| formula | space group | system | functional | remark | Bi 4f core-level shift with respect to Bi_Si in the +1 charge state [eV] |
|---|---|---|---|---|---|
| diamond cubic elemental silicon | No. 227 | Bi_Si-Nᵢ, charge +2, atom: Bi with 4 Si at 2.64 to 2.77 Å, part of the defect | HSE06 ΔSCF on r²SCAN geometries | such values missed their lab check, which had only other elements; one k-point can split like atoms by about 0.3 eV; the frozen core may make Bi's shifts too large | 0.30 |